DFT results

| Formula | Case | Functional | Remark | Log10 of the rate constant of the reaction from the adsorbed state in s⁻¹ (250 °C) |
|---|---|---|---|---|
| Cu (111), bare | reaction [C2H3O2]* + Hf(NMe2)4 → NMe2* + [C2H3O2]Hf(NMe2)3* (Hf(NMe2)4 = tetrakis(dimethylamido)hafnium) at a full inhibitor layer of acetic acid (bound by AcOH → C2H3O2* + ½ H2; 6.7 per nm²), supercell area 1.48 nm², p$_{gas}$ = 10 Pa | transition-state theory on rev-vdW-DF2//r2SCAN+rVV10 | not checked against measurements; a lower path may exist; from a constrained structure, not a true saddle; with estimated vibrations | -18.8 |
| silicon (100)-(2×1) surface in which every dimer carries one NH$_2$ group and one hydrogen atom (NH$_2$ always on the same side of the row) | reaction BuSH → SBu* + H* (by S-H scission, opening one of the surface's Si-Si bonds; BuSH = butanethiol), supercell area 1.18 nm², p$_{gas}$ = 10 Pa | transition-state theory on rev-vdW-DF2//r2SCAN+rVV10 | this method missed its lab check on sticking probabilities; with estimated vibrations | -4.6 |